Relaxed structures from a DFT study of S on O's site near the interface of amorphous HfO2 on monolayer MoS2

They can include metastable forms and reference structures, such as a clean host or a free molecule. Learned potentials proposed many of the starting structures, and made any amorphous part.

A periodic cell (H8Hf46Mo16O95S33), relaxed in r2SCAN+rVV10:
198
Lattice="12.6898 0 0 0 10.9897 0 0 0 19.6023" pbc="T T T"
S 1.429 1.305 1.55
S 7.737 1.305 1.515
S 10.947 1.311 1.535
S 9.358 4.043 1.512
S 12.547 4.045 1.528
S 6.152 4.054 1.533
S 1.438 6.808 1.54
S 7.742 6.806 1.514
S 10.949 6.793 1.492
S 9.355 9.567 1.523
S 12.546 9.553 1.51
S 4.572 1.31 1.562
S 3.002 4.054 1.581
S 4.565 6.826 1.584
S 3.033 9.555 1.575
S 6.156 9.556 1.576
Mo 9.345 5.889 3.049
Mo 10.956 8.627 3.049
Mo 2.998 0.391 3.129
Mo 6.17 0.399 3.112
Mo 9.336 0.403 3.071
Mo 12.524 0.378 3.089
Mo 1.416 3.132 3.124
Mo 4.591 3.14 3.122
Mo 7.76 3.143 3.065
Mo 10.944 3.15 3.085
Mo 3.003 5.889 3.128
Mo 6.176 5.889 3.092
Mo 12.53 5.886 3.075
Mo 1.427 8.634 3.093
Mo 4.593 8.64 3.148
Mo 7.759 8.631 3.082
S 7.762 1.327 4.642
S 10.911 1.309 4.633
S 6.2 4.06 4.647
S 9.345 4.07 4.622
S 12.513 4.075 4.649
S 7.778 6.801 4.629
S 10.921 6.797 4.598
S 9.366 9.529 4.588
S 12.523 9.528 4.623
S 1.384 1.288 4.661
S 4.588 1.31 4.683
S 3.01 4.056 4.691
S 1.407 6.805 4.662
S 4.608 6.791 4.679
S 2.99 9.544 4.689
S 6.202 9.554 4.684
H 9.019 10.13 6.652
H 11.267 7.439 6.965
H 9.015 3.429 7.133
O 2.443 2.019 7.197
O 12.062 2.594 7.323
O 11.908 10.671 7.274
O 9.146 10.809 7.326
H 6.269 5.467 7.401
O 12.137 7.512 7.377
Hf 10.731 1.203 7.52
O 6.647 6.352 7.543
O 3.604 6.661 7.549
O 1.561 4.77 7.6
O 5.3 3.903 7.732
O 4.288 9.78 7.812
O 8.931 2.847 7.909
O 1.894 9.759 7.973
O 5.136 1.1 8.213
Hf 3.575 4.777 8.21
Hf 3.073 0.495 8.279
Hf 1.04 2.855 8.325
O 11.033 4.969 8.38
O 7.532 9.006 8.445
Hf 12.651 9.293 8.423
Hf 6.551 2.617 8.611
Hf 0.091 5.838 8.554
Hf 3.26 8.195 8.666
Hf 5.955 10.237 8.819
O 1.292 7.501 9.079
O 7.474 0.709 9.204
O 0.999 1.12 9.288
Hf 7.155 7.087 9.252
O 10.456 0.74 9.418
O 9.073 6.436 9.4
O 10.676 8.869 9.39
Hf 9.077 10.091 9.372
O 2.99 3.229 9.518
O 7.419 4.432 9.526
Hf 9.557 4.407 9.607
O 5.251 8.093 9.601
O 0.704 4.277 9.996
O 3.589 5.657 10.069
O 3.132 0.177 10.273
O 12.134 6.557 10.403
O 0.433 9.687 10.373
O 5.904 2.569 10.474
O 11.132 3.223 10.555
O 3.031 8.276 10.83
O 8.405 8.577 10.808
O 5.776 10.615 10.753
Hf 10.168 7.377 10.908
O 8.555 2.694 10.956
O 6.483 6.272 11.082
Hf 1.132 0.524 11.176
Hf 0.862 7.886 11.188
Hf 10.303 1.597 11.293
Hf 2.725 4.085 11.326
O 8.858 10.971 11.276
Hf 7.092 1.113 11.379
O 10.21 5.359 11.381
Hf 4.571 6.888 11.391
Hf 6.757 4.208 11.502
Hf 12.143 4.721 11.619
Hf 4.02 10.157 11.773
O 1.433 5.629 11.967
O 1.737 2.328 12.067
O 11.616 8.252 12.108
O 12.024 0.782 12.188
O 4.763 4.503 12.154
O 5.222 8.611 12.464
O 2.069 10.283 12.484
Hf 8.238 9.353 12.723
O 9.246 7.438 12.935
O 6.775 2.491 12.96
O 8.117 4.722 12.968
O 4.457 0.55 13.052
O 1.451 7.945 13.074
O 7.113 10.949 13.139
O 9.788 1.75 13.262
O 12.284 3.67 13.34
O 3.697 6.661 13.282
O 9.941 9.879 13.474
O 2.683 4.125 13.597
O 12.188 6.244 13.735
Hf 11.008 7.999 14.032
Hf 11.163 0.409 14.142
Hf 1.273 2.655 14.123
Hf 1.713 6.157 14.06
Hf 8.473 3.052 14.217
O 5.961 6.075 14.181
Hf 8.018 6.323 14.329
Hf 1.578 9.511 14.325
Hf 5.826 0.904 14.404
Hf 4.551 4.593 14.382
Hf 5.033 7.923 14.376
O 7.219 8.371 14.353
O 12.224 9.626 14.556
O 1.597 0.519 14.733
O 4.745 2.6 14.996
O 3.454 9.136 15.014
O 9.969 6.238 15.084
Hf 11.506 4.821 15.187
O 12.37 1.882 15.271
O 0.874 4.617 15.332
O 10.101 3.331 15.435
O 7.762 4.567 15.435
O 7.459 1.835 15.466
O 3.304 5.748 15.546
O 1.288 7.712 15.515
O 5.746 10.267 15.575
O 10.073 0.61 15.75
O 9.808 8.771 15.852
O 2.208 2.653 16.062
O 7.865 6.929 16.421
O 5.357 7.85 16.364
O 11.905 6.502 16.515
Hf 7.166 8.918 16.533
O 5.276 4.525 16.558
Hf 1.265 0.823 16.785
O 3.443 0.591 16.983
Hf 11.141 2.123 16.97
Hf 4.24 2.492 16.984
Hf 3.99 9.496 16.989
O 11.778 4.081 17.147
Hf 10.079 7.15 17.091
O 8.067 10.599 17.144
O 12.005 0.172 17.217
Hf 1.169 4.004 17.291
Hf 7.2 5.093 17.276
Hf 10.207 10.227 17.322
Hf 7.732 1.601 17.431
Hf 0.739 7.616 17.384
Hf 3.816 5.869 17.489
O 3.165 7.733 17.669
O 5.798 1.624 17.852
O 11.454 8.499 17.922
O 0.502 2.24 18.017
O 1.542 5.862 17.996
O 7.859 3.472 18.083
O 3.211 3.925 18.051
O 9.731 1.295 18.177
O 9.131 5.697 18.233
O 8.806 8.533 18.205
O 5.751 9.483 18.155
S 1.696 9.849 18.207
O 5.699 6.062 18.508
H 5.965 10.34 18.552
H 9.507 4.913 18.651
H 5.852 6.882 18.992
H 8.633 8.405 19.143

A periodic cell (H8Hf46Mo16O95S33, charge +2), relaxed in r2SCAN+rVV10:
198
Lattice="12.6898 0 0 0 10.9897 0 0 0 19.6023" pbc="T T T"
S 4.391 1.434 1.531
S 7.574 1.431 1.512
S 5.984 4.166 1.514
S 9.187 4.159 1.539
S 12.349 4.162 1.542
S 1.234 6.924 1.512
S 4.382 6.937 1.525
S 7.577 6.923 1.499
S 10.758 6.91 1.503
S 2.829 9.687 1.522
S 5.978 9.695 1.546
S 9.178 9.703 1.51
S 12.331 9.686 1.522
S 1.23 1.431 1.55
S 10.767 1.443 1.567
S 2.805 4.165 1.552
Mo 2.816 0.516 3.099
Mo 5.987 0.526 3.088
Mo 9.156 0.523 3.085
Mo 12.341 0.502 3.107
Mo 1.233 3.255 3.121
Mo 4.407 3.261 3.09
Mo 7.577 3.264 3.071
Mo 10.762 3.272 3.118
Mo 2.82 6.009 3.083
Mo 5.989 6.011 3.056
Mo 9.161 6.009 3.062
Mo 12.344 6.008 3.076
Mo 10.76 8.746 3.053
Mo 1.239 8.755 3.062
Mo 4.403 8.761 3.087
Mo 7.573 8.756 3.053
S 7.567 1.442 4.644
S 6 4.193 4.624
S 9.15 4.194 4.644
S 1.243 6.929 4.633
S 4.418 6.924 4.628
S 7.572 6.932 4.609
S 10.738 6.921 4.611
S 9.162 9.642 4.582
S 12.346 9.634 4.615
S 2.815 9.662 4.644
S 6.001 9.671 4.641
S 1.224 1.41 4.66
S 4.407 1.432 4.654
S 10.732 1.419 4.665
S 2.841 4.185 4.661
S 12.344 4.204 4.664
H 9.034 10.119 6.678
H 11.325 7.423 6.917
O 2.515 2.019 7.201
H 9.05 3.392 7.158
O 12.094 2.575 7.322
O 11.937 10.668 7.283
H 6.33 5.403 7.414
O 12.178 7.496 7.368
O 9.195 10.775 7.369
Hf 10.754 1.196 7.546
O 1.618 4.752 7.601
O 6.729 6.278 7.565
O 3.676 6.613 7.598
O 5.366 3.86 7.776
O 4.344 9.774 7.807
O 8.981 2.8 7.93
O 1.939 9.761 7.97
O 5.213 1.068 8.235
Hf 3.631 4.725 8.228
Hf 3.139 0.5 8.284
Hf 1.075 2.84 8.306
O 11.071 4.945 8.387
Hf 0 9.28 8.392
Hf 0.139 5.812 8.545
O 7.604 8.958 8.47
Hf 6.624 2.569 8.629
Hf 3.292 8.202 8.619
Hf 6.021 10.194 8.821
O 1.336 7.488 9.062
O 7.546 0.654 9.255
O 1.049 1.103 9.274
Hf 7.231 7.038 9.253
O 9.135 6.389 9.437
O 10.743 8.822 9.417
Hf 9.146 10.046 9.399
O 10.505 0.712 9.458
O 3.033 3.181 9.546
O 7.507 4.356 9.565
Hf 9.637 4.362 9.625
O 5.322 8.071 9.581
O 0.701 4.248 9.941
O 3.689 5.569 10.122
O 3.189 0.193 10.295
O 12.218 6.526 10.43
O 0.469 9.68 10.361
O 5.993 2.5 10.509
O 11.189 3.162 10.598
O 3.083 8.289 10.763
O 8.471 8.522 10.844
O 5.828 10.56 10.762
Hf 10.242 7.329 10.918
O 8.619 2.624 11.048
Hf 1.194 0.505 11.146
O 6.514 6.199 11.083
Hf 0.924 7.898 11.147
Hf 10.363 1.542 11.34
Hf 4.637 6.944 11.294
O 8.94 10.903 11.332
Hf 7.162 1.037 11.402
Hf 2.892 4.016 11.362
O 10.301 5.316 11.394
Hf 6.841 4.135 11.524
Hf 12.236 4.67 11.606
Hf 4.083 10.173 11.798
O 1.518 5.493 11.982
O 1.792 2.3 12.087
O 11.688 8.228 12.146
O 12.11 0.735 12.243
O 4.857 4.25 12.234
O 5.225 8.586 12.496
O 2.114 10.238 12.457
Hf 8.316 9.284 12.752
O 6.874 2.393 13.044
O 8.211 4.641 12.992
O 9.329 7.381 12.967
O 1.558 7.883 13.031
O 4.53 0.537 13.103
O 3.771 6.539 13.154
O 7.161 10.851 13.163
O 9.873 1.646 13.356
O 12.337 3.602 13.392
O 10.01 9.811 13.575
O 2.751 4.064 13.672
O 12.265 6.175 13.693
Hf 1.807 6.107 14.014
Hf 11.103 7.914 14.041
Hf 1.329 2.627 14.092
Hf 11.257 0.309 14.15
O 6.032 5.957 14.156
Hf 8.545 2.978 14.256
Hf 8.071 6.239 14.319
Hf 5.039 7.753 14.341
O 7.232 8.275 14.341
Hf 1.672 9.452 14.281
Hf 5.935 0.874 14.428
Hf 4.636 4.494 14.368
O 12.324 9.54 14.615
O 1.71 0.487 14.705
O 3.562 9.138 14.975
O 4.838 2.536 15.064
O 10.004 6.14 15.082
Hf 11.588 4.789 15.156
O 12.507 1.787 15.392
O 0.964 4.62 15.369
O 10.21 3.247 15.491
O 7.816 4.474 15.465
O 3.467 5.882 15.476
O 1.401 7.688 15.474
O 7.602 1.73 15.552
O 5.869 10.271 15.68
O 10.444 0.427 15.944
O 9.663 8.728 15.954
O 2.325 2.657 16.1
O 5.377 7.778 16.343
O 11.93 6.59 16.352
O 7.888 6.822 16.413
Hf 7.293 8.834 16.516
O 5.296 4.498 16.571
Hf 1.432 0.88 16.691
Hf 4.222 9.551 16.905
Hf 11.21 2.184 17.005
Hf 4.325 2.577 17.035
O 3.451 0.495 17.09
Hf 10.056 7.051 17.087
O 11.841 4.158 17.164
Hf 1.25 4.032 17.31
Hf 7.215 5.026 17.296
Hf 0.713 7.612 17.292
O 8.139 10.536 17.267
Hf 3.847 6.075 17.437
Hf 7.76 1.542 17.536
Hf 10.175 10.118 17.464
O 12.316 10.793 17.522
O 3.097 8.04 17.685
O 5.809 1.614 17.878
O 0.515 2.223 17.947
O 1.63 5.953 17.913
O 3.27 4.072 18.014
O 11.39 8.389 17.952
O 7.9 3.417 18.12
O 9.849 1.258 18.192
O 8.78 8.398 18.25
O 5.897 9.261 18.162
S 0.949 9.993 18.222
O 9.128 5.64 18.264
O 5.706 6.087 18.478
H 9.477 4.891 18.762
H 6.176 9.957 18.772
H 5.918 6.882 18.985
H 8.533 8.152 19.149

A periodic cell (H8Hf46Mo16O95S33, charge +1, net moment 1 μB), relaxed in r2SCAN+rVV10:
198
Lattice="12.6898 0 0 0 10.9897 0 0 0 19.6023" pbc="T T T"
S 7.693 1.372 1.515
S 10.902 1.38 1.546
S 6.108 4.117 1.529
S 9.314 4.105 1.522
S 12.496 4.109 1.536
S 1.385 6.871 1.534
S 7.699 6.869 1.508
S 10.899 6.855 1.495
S 9.309 9.637 1.516
S 12.487 9.624 1.52
S 1.378 1.372 1.557
S 4.524 1.377 1.558
S 2.95 4.116 1.577
S 4.518 6.888 1.568
S 2.984 9.625 1.567
S 6.108 9.63 1.571
Mo 10.903 8.691 3.05
Mo 12.476 0.445 3.099
Mo 2.951 0.459 3.127
Mo 6.122 0.467 3.11
Mo 9.289 0.467 3.075
Mo 1.369 3.199 3.128
Mo 4.544 3.206 3.117
Mo 7.712 3.208 3.068
Mo 10.896 3.215 3.097
Mo 2.956 5.954 3.119
Mo 6.127 5.955 3.082
Mo 9.296 5.954 3.053
Mo 12.481 5.952 3.078
Mo 1.378 8.699 3.085
Mo 4.545 8.704 3.134
Mo 7.711 8.697 3.071
S 7.712 1.391 4.644
S 10.861 1.369 4.644
S 6.148 4.131 4.642
S 9.293 4.137 4.63
S 7.724 6.871 4.623
S 10.871 6.864 4.602
S 9.312 9.591 4.583
S 12.476 9.586 4.622
S 1.342 1.354 4.666
S 4.542 1.377 4.681
S 2.968 4.125 4.687
S 12.468 4.143 4.657
S 1.365 6.872 4.656
S 4.56 6.859 4.667
S 2.945 9.607 4.68
S 6.151 9.618 4.673
H 9.018 10.13 6.656
H 11.299 7.439 6.934
H 9.027 3.417 7.141
O 2.474 2.029 7.206
O 12.073 2.586 7.321
O 11.914 10.669 7.275
O 9.159 10.798 7.338
H 6.288 5.441 7.399
O 12.156 7.51 7.375
Hf 10.738 1.201 7.523
O 6.677 6.321 7.545
O 1.579 4.763 7.601
O 3.628 6.639 7.573
O 5.322 3.887 7.749
O 4.307 9.783 7.808
O 8.948 2.832 7.916
O 1.909 9.766 7.974
O 5.165 1.09 8.222
Hf 3.592 4.753 8.216
Hf 3.1 0.504 8.283
Hf 1.048 2.851 8.321
O 11.049 4.956 8.385
O 7.557 8.985 8.449
Hf 12.665 9.293 8.413
Hf 0.107 5.83 8.548
Hf 6.579 2.6 8.615
Hf 3.267 8.204 8.64
Hf 5.98 10.221 8.815
O 1.307 7.499 9.072
O 7.5 0.687 9.22
Hf 7.184 7.063 9.245
O 1.013 1.114 9.284
O 10.472 0.726 9.426
O 9.097 6.414 9.409
O 10.702 8.85 9.4
Hf 9.101 10.072 9.374
O 3.007 3.209 9.537
O 7.449 4.406 9.541
Hf 9.585 4.385 9.612
O 5.277 8.083 9.586
O 0.705 4.264 9.977
O 3.621 5.621 10.094
O 3.152 0.194 10.285
O 12.166 6.541 10.413
O 0.447 9.684 10.374
O 5.94 2.542 10.486
O 11.156 3.195 10.567
O 3.049 8.294 10.794
O 8.427 8.552 10.813
O 5.795 10.592 10.754
Hf 10.194 7.355 10.904
O 8.579 2.667 10.981
O 6.489 6.241 11.078
Hf 1.154 0.523 11.165
Hf 0.887 7.887 11.17
Hf 10.323 1.573 11.302
Hf 2.792 4.06 11.345
Hf 4.594 6.925 11.33
O 8.885 10.943 11.289
Hf 7.118 1.084 11.382
O 10.246 5.339 11.385
Hf 6.787 4.177 11.512
Hf 12.179 4.692 11.61
Hf 4.042 10.178 11.787
O 1.454 5.579 11.978
O 1.76 2.321 12.089
O 11.643 8.235 12.119
O 12.055 0.771 12.206
O 4.797 4.373 12.192
O 5.215 8.609 12.476
O 2.086 10.28 12.481
Hf 8.262 9.328 12.721
O 9.273 7.418 12.939
O 6.821 2.454 12.992
O 8.157 4.692 12.978
O 4.489 0.565 13.068
O 1.499 7.928 13.057
O 7.13 10.912 13.146
O 3.722 6.603 13.198
O 9.817 1.718 13.286
O 12.313 3.656 13.374
O 9.963 9.859 13.497
O 2.7 4.115 13.644
O 12.227 6.24 13.761
Hf 1.738 6.143 14.039
Hf 11.032 7.979 14.022
Hf 11.189 0.381 14.14
Hf 1.299 2.643 14.127
Hf 8.513 3.031 14.239
O 5.991 6.021 14.159
Hf 8.04 6.292 14.32
Hf 5.019 7.832 14.344
O 7.215 8.337 14.332
Hf 1.608 9.497 14.308
Hf 5.877 0.921 14.402
Hf 4.577 4.562 14.369
O 12.251 9.603 14.575
O 1.659 0.5 14.751
O 4.772 2.585 15.027
O 3.498 9.14 14.992
O 9.989 6.216 15.082
Hf 11.539 4.803 15.196
O 12.435 1.837 15.325
O 0.918 4.629 15.366
O 7.513 1.812 15.501
O 10.15 3.298 15.46
O 7.786 4.54 15.452
O 3.389 5.874 15.502
O 1.305 7.725 15.512
O 5.789 10.317 15.64
O 10.171 0.564 15.799
O 9.717 8.767 15.884
O 2.247 2.648 16.092
O 5.389 7.851 16.326
O 7.873 6.892 16.412
O 11.891 6.481 16.524
Hf 7.251 8.898 16.496
O 5.262 4.535 16.561
Hf 1.304 0.83 16.778
Hf 4.157 9.573 16.916
Hf 11.187 2.117 17.007
Hf 4.259 2.538 17.006
O 3.419 0.548 17.074
Hf 10.042 7.121 17.089
O 11.819 4.077 17.166
O 8.097 10.592 17.187
O 12.073 0.125 17.303
Hf 1.213 4.021 17.312
Hf 7.186 5.078 17.283
Hf 0.671 7.606 17.34
Hf 10.201 10.21 17.363
Hf 7.733 1.592 17.475
Hf 3.82 5.995 17.458
O 3.198 7.956 17.699
O 5.784 1.624 17.85
O 1.621 5.936 17.941
O 11.417 8.484 17.902
O 0.553 2.241 18.024
O 3.246 4.018 18.03
O 7.83 3.465 18.114
O 9.756 1.303 18.187
O 9.113 5.68 18.241
O 8.791 8.495 18.218
O 5.86 9.363 18.153
S 1.432 9.815 18.323
O 5.692 6.125 18.479
H 9.476 4.917 18.708
H 6.132 10.124 18.682
H 5.872 6.968 18.918
H 8.558 8.315 19.136

A periodic cell (H8Hf46Mo16O95S33, charge +2), relaxed in r2SCAN+rVV10:
198
Lattice="12.6898 0 0 0 10.9897 0 0 0 19.6023" pbc="T T T"
S 1.484 1.389 1.546
S 7.771 1.382 1.507
S 10.992 1.387 1.513
S 6.192 4.131 1.541
S 9.404 4.112 1.505
S 12.599 4.119 1.524
S 1.5 6.874 1.537
S 7.789 6.872 1.507
S 11 6.856 1.475
S 9.405 9.645 1.489
S 12.596 9.62 1.496
S 4.622 1.392 1.567
S 3.054 4.125 1.583
S 4.618 6.894 1.573
S 3.095 9.632 1.567
S 6.203 9.646 1.576
Mo 9.384 0.474 3.05
Mo 9.396 5.96 3.039
Mo 11 8.698 3.023
Mo 3.047 0.467 3.125
Mo 6.216 0.479 3.115
Mo 12.57 0.452 3.067
Mo 1.463 3.207 3.124
Mo 4.64 3.214 3.132
Mo 7.806 3.218 3.061
Mo 10.991 3.219 3.075
Mo 3.057 5.963 3.128
Mo 6.224 5.965 3.091
Mo 12.582 5.96 3.065
Mo 1.482 8.705 3.078
Mo 4.645 8.71 3.14
Mo 7.816 8.707 3.06
S 1.424 1.356 4.649
S 7.818 1.399 4.635
S 10.955 1.371 4.618
S 9.396 4.142 4.614
S 12.556 4.148 4.644
S 7.833 6.882 4.618
S 10.97 6.876 4.581
S 9.42 9.604 4.565
S 12.569 9.598 4.599
S 4.634 1.381 4.689
S 3.056 4.131 4.697
S 6.253 4.138 4.65
S 1.456 6.882 4.655
S 4.66 6.869 4.678
S 3.039 9.615 4.679
S 6.258 9.624 4.671
H 9.016 10.081 6.674
H 11.316 7.415 6.912
O 2.439 1.996 7.215
H 9.016 3.383 7.155
O 12.045 2.55 7.32
O 11.885 10.63 7.288
H 6.304 5.398 7.382
O 12.148 7.484 7.399
O 9.135 10.758 7.351
Hf 10.71 1.167 7.525
O 6.696 6.277 7.529
O 3.602 6.617 7.547
O 1.549 4.739 7.625
O 5.322 3.856 7.754
O 4.286 9.774 7.817
O 8.938 2.788 7.922
O 1.889 9.761 7.993
O 5.16 1.06 8.235
Hf 3.58 4.727 8.18
Hf 3.09 0.495 8.309
Hf 1.014 2.823 8.319
O 11.065 4.904 8.418
Hf 12.646 9.274 8.438
O 7.554 8.947 8.467
Hf 6.579 2.561 8.606
Hf 0.099 5.819 8.568
Hf 3.235 8.189 8.611
Hf 5.968 10.182 8.823
O 1.289 7.486 9.087
O 7.489 0.639 9.246
Hf 7.199 7.02 9.227
O 0.973 1.11 9.319
O 10.445 0.709 9.44
O 9.11 6.386 9.431
O 10.697 8.83 9.438
Hf 9.088 10.041 9.395
O 2.999 3.17 9.511
O 7.462 4.366 9.534
O 5.269 8.051 9.546
Hf 9.596 4.357 9.64
O 0.733 4.223 10.043
O 3.583 5.594 10.056
O 3.119 0.193 10.317
O 12.155 6.516 10.435
O 0.441 9.664 10.404
O 5.945 2.499 10.481
O 11.153 3.178 10.625
O 3.036 8.307 10.773
O 8.416 8.519 10.844
O 5.763 10.559 10.766
Hf 10.193 7.338 10.94
O 8.555 2.633 11.012
O 6.466 6.189 11.042
Hf 1.115 0.503 11.192
Hf 4.583 6.916 11.237
Hf 0.881 7.859 11.193
Hf 10.306 1.545 11.318
Hf 2.704 4.026 11.284
O 8.867 10.904 11.323
Hf 7.096 1.037 11.397
O 10.238 5.319 11.415
Hf 6.782 4.136 11.481
Hf 12.175 4.695 11.667
Hf 4.006 10.15 11.796
O 1.45 5.599 11.975
O 4.755 4.271 12.129
O 12.019 0.74 12.25
O 1.746 2.282 12.16
O 11.657 8.219 12.161
O 5.182 8.561 12.456
O 2.067 10.305 12.539
Hf 8.257 9.295 12.75
O 6.761 2.412 13.022
O 8.143 4.631 12.973
O 9.282 7.392 12.967
O 4.459 0.517 13.109
O 3.706 6.525 13.073
O 1.507 7.944 13.083
O 7.103 10.879 13.193
O 9.759 1.665 13.294
O 12.348 3.604 13.429
O 12.211 6.154 13.628
O 9.966 9.794 13.551
O 2.632 4.115 13.678
Hf 1.755 6.16 14.04
O 6.001 5.953 14.05
Hf 11.079 7.928 14.072
Hf 11.121 0.352 14.172
Hf 1.311 2.599 14.192
Hf 8.455 2.985 14.235
Hf 4.561 4.529 14.181
Hf 8.027 6.25 14.293
Hf 4.968 7.716 14.273
O 7.172 8.286 14.326
Hf 5.833 0.905 14.424
Hf 1.628 9.519 14.363
O 12.256 9.605 14.672
O 1.677 0.503 14.92
O 4.662 2.613 14.983
O 3.57 9.137 14.96
Hf 11.527 4.815 15.116
O 9.934 6.151 15.066
O 12.382 1.808 15.396
O 10.14 3.304 15.354
O 3.51 5.98 15.37
O 7.785 4.498 15.465
O 0.928 4.67 15.453
O 1.416 7.749 15.527
O 7.427 1.812 15.57
O 5.811 10.308 15.731
O 10.049 0.547 15.797
O 9.53 8.81 15.96
O 11.827 6.873 16.115
O 5.378 7.719 16.291
O 2.25 2.57 16.351
O 7.882 6.856 16.401
O 5.315 4.57 16.507
Hf 7.302 8.856 16.484
Hf 0.986 0.892 16.906
Hf 4.209 2.905 16.943
Hf 4.252 9.421 16.89
Hf 10.97 2.249 16.998
O 11.648 4.271 17.104
Hf 10.011 7.127 17.057
Hf 7.244 5.036 17.305
Hf 4.052 6.183 17.319
Hf 0.563 7.744 17.318
Hf 1.052 4.2 17.431
Hf 10.068 10.276 17.413
O 7.987 10.568 17.372
O 11.796 0.326 17.484
Hf 7.448 1.534 17.533
O 2.775 10.705 17.574
O 5.365 1.51 17.654
O 3.126 7.901 17.662
O 3.137 4.453 17.927
O 11.371 8.55 17.895
O 9.485 1.522 18.108
O 0.319 2.423 18.059
O 7.451 3.377 18.245
O 9.162 5.563 18.164
O 0.915 6.056 18.159
O 5.9 9.086 18.177
O 8.762 8.414 18.26
O 5.823 6.156 18.463
S 1.442 10.034 18.486
H 9.588 4.927 18.752
H 6.037 7.033 18.821
H 6.175 9.686 18.885
H 8.499 8.197 19.162
